Simulation summary

[r2SCAN+SOC] Sr2Ag3InGa4 (space group P-4m2), neutral point defect In_i, 30-atom supercell: density of states within about 0.4 eV of the Fermi energy = 0.372 states/eV per atom